Q: What does harmonic transition-state theory on rev-vdW-DF2 give for CH2CH(CH2)O* → CH2CH(CH)O* + H* on Mo(321) (remark: this method missed its lab check on barriers)?
A: The decadic logarithm of the forward rate coefficient in s⁻¹ at 200 °C is 5.3, the decadic logarithm of the forward rate coefficient in s⁻¹ at 300 °C is 6.6, the decadic logarithm of the forward rate coefficient in s⁻¹ at 400 °C is 7.5 and the log10 of the reverse rate coefficient in s⁻¹ per surface site at 300 °C, for unit coverages of the reacting species is 3.9.

Q: What does harmonic transition-state theory on r2SCAN+rVV10//rev-vdW-DF2 give for the reaction Ru(C2H5)Cp(CO)2* → Ru(cyclo[CCHCHCHCH])(C2H5)(CO)2* + H* on Ru(0001) precovered with 5.0 C2H5 per nm² (1.59 nm² cell) (remark: the same calculation in rev-vdW-DF2 missed its lab check on clean surfaces' barriers; the layer rearranges into a higher form than its reference, and a lower one may exist; the search may have missed a lower arrangement of the layer; may be too fast, as any rise to the separated fragments isn't counted)?
A: The decadic logarithm of the forward rate coefficient in s⁻¹ at 200 °C is 9.9, the decadic logarithm of the forward rate coefficient in s⁻¹ at 300 °C is 10.5, the decadic logarithm of the forward rate coefficient in s⁻¹ at 400 °C is 10.9 and the log10 γ (reaction probability per gas-phase collision with the surface, no blocking by the layer, 300 °C) is 0.0.